First-principles data

Formula  Symmetry  Functional  Remark  Mixing energy relative to TaWB and MoWB in the P4/mbm structure [meV per atom]
B₄MoTa₃W₄  Amm2, no. 38  BEEF-vdW  doubtful: it includes the strain energy of another functional's geometry  -5.949